AlTaO4 [C2/m]; DFT (r2SCAN); elastic shear modulus: 88 GPa; elastic modulus: 229 GPa